Simulation summary

DFT (PBE) gives Ti₃FeSi₄ (No. 146) (in the Mn₃FeSi₄ lattice) a near-Fermi-level density of states (DOS, window half-width ≈ 0.2 eV) of 0.622 states/eV per atom.
DFT-LDA gives CrIr₃ (No. 221) a near-Fermi-level density of states (DOS, window half-width ≈ 0.2 eV) of 0.710 states/eV per atom, a mean magnitude of the group velocity on the Fermi surface of 5.566 10⁵ m/s, a spin polarisation near the Fermi level of 37.19 % and a largest local magnetic moment (spin contribution) of 1.349 μ_B.
DFT (r2SCAN) predicts that CoCu₃AgCd₃ (No. 99) (remark: not the ground state) has a near-Fermi-level density of states (DOS, window half-width ≈ 0.2 eV) of 0.302 states/eV per atom, a spin polarisation near the Fermi level of -7.78 % and a largest local magnetic moment (spin contribution) of 1.909 μ_B.
PBE+D3(BJ) gives CuC₂N₂S₂ (No. 2) (+1% equibiaxial strain in (010)) a near-Fermi-level density of states (DOS, window half-width ≈ 0.2 eV) of 0.247 states/eV per atom, a strain energy Es of 0.101 meV/atom and a direction-averaged in-plane stress σip (positive for tension) of 0.207 GPa.
DFT (PBE) gives rock salt lanthanum monosulphide a near-Fermi-level density of states (DOS, window half-width ≈ 0.2 eV) of 0.580 states/eV per atom, a mean magnitude of the group velocity on the Fermi surface of 6.880 10⁵ m/s, a Voigt–Reuss–Hill shear modulus of 40.64 GPa, a Young's modulus (Voigt–Reuss–Hill average) of 104.5 GPa, a C11 of 194.6 GPa and a C12 of 24.16 GPa.
DFT (PBE) gives IrCu (No. 166) a near-Fermi-level density of states (DOS, window half-width ≈ 0.2 eV) of 1.231 states/eV per atom and a mean magnitude of the group velocity on the Fermi surface of 3.447 10⁵ m/s.
DFT (r2SCAN) gives Li₃Pd (No. 139) a near-Fermi-level density of states (DOS, window half-width ≈ 0.2 eV) of 0.271 states/eV per atom.
AM05 gives Nb₅CN₄ (No. 166) (at p = 6 GPa) a near-Fermi-level density of states (DOS, window half-width ≈ 0.2 eV) of 0.414 states/eV per atom.
DFT (PBE) gives AuAg₃ (No. 194) a near-Fermi-level density of states (DOS, window half-width ≈ 0.2 eV) of 0.296 states/eV per atom.
DFT (PBE) gives Zr3CN (R-3) (+1.6% uniaxial strain along [0001], other dimensions held) a near-Fermi-level density of states (DOS, window half-width ≈ 0.2 eV) of 0.721 states/eV per atom.
DFT (PBE) predicts that Ag₄GeSiSb₄ (No. 38) has a near-Fermi-level density of states (DOS, window half-width ≈ 0.2 eV) of 0.355 states/eV per atom.
DFT-LDA gives Ni3Au (Imm2) (+0.5% biaxial strain in the (010) plane) a near-Fermi-level density of states (DOS, window half-width ≈ 0.2 eV) of 1.744 states/eV per atom, a mean magnitude of the group velocity on the Fermi surface of 1.689 10⁵ m/s, a spin polarisation near the Fermi level of -75.67 % and a largest local magnetic moment (spin contribution) of 0.530 μ_B.
BLYP gives Ni₄AuCuSn₂ (No. 166) a near-Fermi-level density of states (DOS, window half-width ≈ 0.2 eV) of 0.598 states/eV per atom.
DFT (PBE) predicts that SnCdSeTe (P4/mmm) has a near-Fermi-level density of states (DOS, window half-width ≈ 0.2 eV) of 0.220 states/eV per atom and a mean magnitude of the group velocity on the Fermi surface of 6.649 10⁵ m/s.
DFT (PBE) gives SrHg (No. 221) a near-Fermi-level density of states (DOS, window half-width ≈ 0.2 eV) of 0.659 states/eV per atom, a mean magnitude of the group velocity on the Fermi surface of 6.135 10⁵ m/s, a Voigt–Reuss–Hill shear modulus of 15.13 GPa, a Young's modulus (Voigt–Reuss–Hill average) of 38.39 GPa, a C11 of 44.14 GPa and a C12 of 19.40 GPa.
DFT (PBEsol) gives Nb2CN (R-3m) (+2% biaxial strain in the (10-10) plane) a near-Fermi-level density of states (DOS, window half-width ≈ 0.2 eV) of 0.320 states/eV per atom, a mean magnitude of the group velocity on the Fermi surface of 7.059 10⁵ m/s, a strain energy Es of 15.25 meV/atom and a direction-averaged in-plane stress σip (positive for tension) of 11.18 GPa.